Pb2ZrTiO6 in R3m, Rh on Pb's site, on the 3a site with 9 O neighbours at a mean 2.77 Å | DD-RSH-CAM (remark: less sure for a partly filled d or f shell) | (4+/3+) thermodynamic transition level above the valence band edge 0.56 eV | (4+/3+) thermodynamic transition level below the conduction band edge 3.86 eV | (3+/+) thermodynamic transition level above the valence band edge 0.73 eV | (3+/+) thermodynamic transition level below the conduction band edge 3.69 eV | (+/0) thermodynamic transition level above the valence band edge 1.34 eV | (+/0) thermodynamic transition level below the conduction band edge 3.07 eV
indium phosphide in F-43m, H_i at the 90° In-core Shockley partial, Burgers vector 1/6⟨112⟩, line along ⟨110⟩, glide plane (111), core structure: glide set, with the double-period reconstruction, one defect per 16.7 Å of line | HSE06 on r2SCAN geometries (remark: the same calculation in r2SCAN missed its lab check in Si; includes the potential of a charged line, which depends on the cell) | binding energy to the dislocation in charge state +1 (positive = attractive) 1.19 eV
oxygen vacancy with incorporated nitrogen near the interface between amorphous Al2O3 and the amorphous InGa3Zn2O8 beneath it, 1.2 Å into the amorphous Al2O3 from interface 1 | HISS (remark: one site in one model; a metastable level in HSE06; the passivant doesn't stay bonded at the defect; includes a wider rearrangement of the stack; an unsure charge correction; the same calculation in HSE06 missed its lab check) | (+4/+3) charge transition level above the a-InGa3Zn2O8 VBM 2.21 eV
cubic yttria in Ia-3, nearest-neighbor F_O–F_O pair, charge +1, spin 1/2, about C1 symmetry, nucleus: O with 4 Y at 2.19 to 2.33 Å, 2.19 Å from the atom with the most spin | r2SCAN on HSE06 geometries (remark: this charge is never the stable one; in a test radical the isotropic part was over 25% off the all-electron value) | Fermi contact hyperfine coupling a_iso of ¹⁷O -15.6 MHz | axial component of the ¹⁷O hyperfine tensor, (A∥ − A_iso)/2 -2.56 MHz
tin-doped Hf0.5Zr0.5O2 in the polar Pca2_1 phase, Sn on 6.25% of cation sites, (111) film at +2% biaxial strain, one quasi-random Hf15Zr15Sn2O64 cell | r2SCAN+rVV10 | average Bader charge of Sn 2.58 e | average Bader charge of Hf 2.73 e | average Bader charge of Zr 2.69 e | average Bader charge of O -1.35 e
argutite (germania), Pt_Ge, charge +1, spin 1/2, about D2h symmetry, nucleus: O with 1 Pt at 1.91 Å and 2 Ge at 1.92 Å, 1.91 Å from the atom with the most spin, mean of 2 alike | HSE (remark: the sign means little, as η is near 1) | nuclear quadrupole coupling constant of ¹⁷O 5.90 MHz | electric field gradient asymmetry parameter 0.94
hafnium silicate in I41/amd, nearest-neighbor Y_Hf–Va_O pair, charge 0, spin 1/2, about Cs symmetry, nucleus: Si with 3 O at 1.61 to 1.62 Å, with the most spin | r2SCAN on HSE06 geometries (remark: this charge is never the stable one; the isotropic part lacks core polarization) | ²⁹Si isotropic hf coupling (Axx + Ayy + Azz)/3 -573 MHz | ²⁹Si dipolar hyperfine coupling T (A∥ = a_iso + 2T) -43.5 MHz
amorphous InGaZnO4 with 6.9 OH per nm², band of the symmetric C-H stretch of CH3 bonded to N (2 modes per cell) at the reacting site before the step O-H* + O-SiMe2(NMe2)* → (O)2SiMe2* + HNMe2 (earlier: SiMe2(NMe2)2 binds at O-H and loses NMe2 as HNMe2), 1.2 nm² cell | r2SCAN+rVV10 (remark: not checked against measurements; one small patch, and a learned potential made the glass) | absolute IR intensity A per cell (E-field perpendicular to the surface) 24 km/mol
zirconium nitride in Fm-3m, In_i | RPBE on r2SCAN geometries (remark: not checked against measurements; it pushes an atom of N off its site) | heat of solution of In from bulk indium 11.88 eV
S on Si's site near the interface of pseudomorphic Si0.75Ge0.25 on Si(001), 2.1 Å into the Si0.75Ge0.25 from interface 1, at a site bonded to 4 Si | HSE (remark: one site in one model) | net magnetic moment (spin only) in charge state 0 0.00 μ_B | S–Si bond length, the shortest bond of the S atom, in charge state 0 2.406 Å | IAO charge of the S atom, charge state 0 -0.18 e
(001)-oriented SrTiO3/SrZrO3 perovskite superlattice, 1 and 3 cation planes in turn, stress-free | HSE06 on r2SCAN+rVV10 geometries (remark: not checked against measurements) | energy with respect to 0.25 SrTiO3 + 0.75 SrZrO3 in their perovskite phases 46.3 meV per formula unit
CH2CHCHCH2 adsorbed on Si-terminated hexagonal MoSi2(10-11) | optB88-vdW//rev-vdW-DF2 (remark: the same calculation in rev-vdW-DF2 missed its lab check) | binding energy to the surface (negative if bound) -1.54 eV | ΔE_form (ref. CH4(g) and H2(g)) 3.16 eV